First-principles data

NbRhCo4 (F-43m) by PET-OMat-S (machine-learned potential) => volume 12 Å³/atom
hexagonal LaPdSi (P6̄m2), uniaxial strain ∥ [11̄00]: -1.2% by DFT (r2SCAN) => density of states within about 0.2 eV of the Fermi level 0.666 states/eV per atom, mean Fermi velocity 4.241 10⁵ m/s, energy relative to the unstrained cell 0.775 meV/atom, uniaxial stress, positive in tension -1.007 GPa